Calculated properties

Q: What does PW91 give for scheelite-type yttrium chromate(V) ((001) in-plane biaxial strain of +1%)?
A: The density of states within about 0.4 eV of the Fermi level is 0.354 states/eV per atom, the spin polarisation near the Fermi level is 94.22 % and the largest spin moment on one atom is 0.913 μB.

Q: What does optB88-vdW give for rhombohedral Au4BeO6 (R-3m, no. 166) (lattice fixed to that of BeCu4O6) (remark: doubtful)?
A: The density of states within about 0.4 eV of the Fermi level is 0.410 states/eV per atom.

Q: What does PBEsol give for hexagonal Pt4YB (P6/mmm, no. 191) (lattice fixed to that of YNi4B)?
A: The density of states within about 0.4 eV of the Fermi level is 0.285 states/eV per atom.

Task: estimate the LDA result for MoCoAl10 (R-3).
Answer: density of states within about 0.4 eV of the Fermi level 0.486 states/eV per atom

Q: What does AM05 give for RhTe2 (Pa-3)?
A: The density of states within about 0.4 eV of the Fermi level is 0.642 states/eV per atom.

Q: What does PBEsol give for monoclinic Pd2PtTiGe2 (P2/m, no. 10)?
A: The density of states within about 0.4 eV of the Fermi level is 0.670 states/eV per atom.

Task: estimate the rev-vdW-DF2 result for Ni8GeSi3 (Imm2).
Answer: density of states within about 0.4 eV of the Fermi level 0.506 states/eV per atom

Q: What does RPBE give for orthorhombic CrWO4 (Cmmm, no. 65) (+1.5% [001] uniaxial strain, lateral dimensions fixed)?
A: The density of states within about 0.4 eV of the Fermi level is 0.197 states/eV per atom and the largest spin moment on one atom is 2.688 μB.